DFT results

## a-InGaZnO4 obtained at a quenching rate of 3 K ps⁻¹, O atom (bonded to 3 In; 2.91 Å from the defect) at interstitial H (charge -1; as H on metal; nearest metals In at 1.8 Å, Ga at 1.9 Å, Ga at 2.5 Å, Ga at 2.8 Å and In at 3.8 Å)
LAK on r2SCAN geometries results
remark: such values missed their lab check; a learned potential made the glass; usually not the lowest form at this charge; includes a lasting rearrangement of the glass; the sign means little, as η is near 1
C_Q(¹⁷O): 3.88 MHz

## one Pt atom on free-standing monolayer 1H-MoSe2 with O in place of one Se of the upper face, at the transition state for passing through
r2SCAN+rVV10 results
atom height above the monolayer mid-plane: -0.52 angstrom
net Bader charge of Pt: -0.36 e
Hirshfeld-partitioned spin magnetization on Pt: 0.01 Bohr magnetons
total magnetisation: 0 Bohr magnetons
minimum Pt–Se separation: 2.38 angstrom
minimum Pt–Mo separation: 2.49 angstrom

## the first transition state in the aqueous oxidation of the Si-Si bond of SiH2(OH)-SiH2OH (a cluster model of silicon) by HO2⁻, 3 further explicit waters, etchant at 1 mol/L, multistep oxidation; at this point: Si-O forms
ωB97M-V/SMD//B3LYP-D4 results
Wiberg bond index of the Si–Si bond to the leaving group: 0.94
central Si atomic charge (IAO): 0.81 e
IAO charge on the leaving Si: 0.83 e
Wiberg bond order of the Si–O bond being formed: 0.19

## amorphous Al2O3 with 7.2×10¹⁴ OH/cm², reaction [C4H10O3P]* + Mo(CO)6 → [C4H10O3P]Mo(CO)5* + CO at a full inhibitor layer of butylphosphonic acid (bound by BuPO3H2 + OH* → PC4H10O3* + H2O; 5.4 per nm²), 1.11 nm² cell
r2SCAN+rVV10 results
remark: not checked against measurements; a higher saddle may lie on the way; from a constrained structure, not a true saddle; one patch of a glass that a learned potential made; the constraint may raise the top; the reference layer relaxed to a lower form; the slab has a lower form
ETS − E(separated reactants): 1.78 eV
activation energy from the adsorbed state: 2.25 eV